## InP, complex formed by phosphorus-site oxygen and phosphorus-site oxygen, in its lowest form at each charge
HSE06 results
V_rel (q = +2, E_F = VBM): -19.4 Å³
charge-state +2 relaxation volume, Fermi level pinned to the conduction band edge: 8.9 Å³
(dE_f/dε_∥)_min over orientations, (001) biaxial strain, tension positive, q = +2, E_F = E_VBM: 65 meV/%
maximum dE_f/dε over defect orientations for biaxial tensile strain in the (001) plane, q = +2, E_F at the VBM: 85 meV/%
strain sensitivity of the defect formation energy under [110] uniaxial tensile stress, signed minimum over orientations (q = +2, Fermi level at VBM): -26 meV/%
max ∂E_form/∂ε for [110] uniaxial stress, tension positive, maximum taken over orientations, charge state q = +2, ε_F = VBM: 90 meV/%

## zinc-blende Si0.5Ge0.5, complex formed by an interstitial hydrogen atom and silicon-site gallium, an ordered alloy, in its lowest form at each charge
r2SCAN results
remark: the pair may not be bound; not checked against measurements
V_rel (q = -2, E_F = VBM): 5.6 Å³
charge-state -2 relaxation volume, Fermi level pinned to the conduction band edge: 11.2 Å³
(dE_f/dε_∥)_min over orientations, (001) biaxial strain, tension positive, q = -2, E_F = E_VBM: -42 meV/%
maximum dE_f/dε over defect orientations for biaxial tensile strain in the (001) plane, q = -2, E_F at the VBM: -36 meV/%
strain sensitivity of the defect formation energy under [110] uniaxial tensile stress, signed minimum over orientations (q = -2, Fermi level at VBM): -25 meV/%
max ∂E_form/∂ε for [110] uniaxial stress, tension positive, maximum taken over orientations, charge state q = -2, ε_F = VBM: -10 meV/%

## Ni2Si (space group No. 62), nickel-site tungsten, the 4c Ni site whose nearest neighbor is Si at 2.29 Å
r2SCAN results
Ω_rel (supercell size: 192 sites): 8.0 Å³
separation between the defect atom and its nearest Si neighbour: 2.43 angstrom
displacement of the W defect atom from its site center: 0.12 angstrom
Bader charge of the W defect atom: 0.27 e

## C54 TiSi2 (space group No. 70), silicon-site aluminum
RPBE results
remark: not checked against measurements
Ω_rel: 3.7 Å³
strain derivative of the formation energy under tensile biaxial strain in the (001) plane: -39 meV/%
formation energy change per unit tensile strain under [100] uniaxial stress: -21 meV/%